First-principles data

CaMg2Au2Zn2 (space group No. 166) / DFT (r2SCAN) (remark: metallic, and in good metals electrons carry most of the heat) / K/G 2.33 / longitudinal elastic wave velocity (vl) 3.67 km/s / vt 1.92 km/s / average sound velocity 2.14 km/s / θD 234 K / κL,min 0.56 W/m·K
InSnSb (space group No. 160) / r2SCAN+rVV10 (remark: metallic, and in good metals electrons carry most of the heat) / K/G 1.94 / longitudinal elastic wave velocity (vl) 3.15 km/s / vt 1.74 km/s / average sound velocity 1.94 km/s / θD 188 K / κL,min 0.39 W/m·K
TaNbNi6 (space group No. 25) / DFT (r2SCAN) (remark: metallic, and in good metals electrons carry most of the heat) / K/G 2.72 / longitudinal elastic wave velocity (vl) 5.72 km/s / vt 2.84 km/s / average sound velocity 3.19 km/s / θD 414 K / κL,min 1.2 W/m·K
Ba2H3Br (space group P-3m1) / DFT (r2SCAN) / K/G 1.75 / longitudinal elastic wave velocity (vl) 3.51 km/s / vt 2.00 km/s / average sound velocity 2.22 km/s / θD 237 K / κL,min 0.54 W/m·K
C15H19ClO3 (space group No. 2) / r2SCAN+rVV10 / K/G 2.29 / longitudinal elastic wave velocity (vl) 3.35 km/s / vt 1.76 km/s / average sound velocity 1.97 km/s / θD 278 K / κL,min 0.86 W/m·K
NaCu(SO4)F (space group No. 15) / DFT (r2SCAN) / K/G 2.13 / longitudinal elastic wave velocity (vl) 5.03 km/s / vt 2.70 km/s / average sound velocity 3.01 km/s / θD 396 K / κL,min 1.1 W/m·K
Ca3Mg2Cu2Sb4 (space group No. 164) / r2SCAN+rVV10 / K/G 1.47 / longitudinal elastic wave velocity (vl) 4.62 km/s / vt 2.76 km/s / average sound velocity 3.05 km/s / θD 310 K / κL,min 0.66 W/m·K
Ga2Nb3S6 (space group No. 155) / r2SCAN+rVV10 (remark: metallic, and in good metals electrons carry most of the heat) / K/G 1.34 / longitudinal elastic wave velocity (vl) 4.13 km/s / vt 2.53 km/s / average sound velocity 2.79 km/s / θD 303 K / κL,min 0.68 W/m·K